DFT results

BaCs2I4 [R-3, No. 148]
functional: r2SCAN meta-GGA
G: 5 GPa
Young's modulus of elasticity: 12 GPa